Calculated properties

PbGe₃Si₄C₄Sn₄ in C2, No. 5 by DFT-PBEsol (remark: doubtful: it relaxed to a cell whose proportions differ from the given one's by over 8%) → ΔE_mix vs. I212121 GeSiCSn and I212121 PbSiCSn 26.42 meV per atom